First-principles data

Q: What does LDA on r2SCAN+rVV10 geometries give for a slab model of the tetragonal ZrO2 (101) surface (P42/nmc, free-standing, 6 cation layers) (indexed on a 3.6 × 3.6 × 5.2 Å cell, with 2 H2O taken up on each face, doped with 1 Al for Zr and 1 interstitial H per 45 Å² cell, dopants in the middle layers) (remark: not checked against measurements; the doped film is only metastable)?
A: The solution energy (corundum and H2O consumed, monoclinic ZrO2 formed) is 1.139 eV per Al.

Task: estimate the PBEsol on r2SCAN+rVV10 geometries result for a substrate-free HfO2 film 6 cation layers thick, cut parallel to the (001) plane of the antipolar Pbca crystal (indexed on a 10.0 × 5.2 × 5.0 Å cell, bare, doped with 1 Al for Hf and 1 interstitial H per 52 Å² cell, dopants in the middle layers) (remark: not checked against measurements).
Answer: solution energy (corundum and H2O consumed, monoclinic HfO2 formed) 0.981 eV per Al and absolute change in vacuum-level offset upon doping 0.81 eV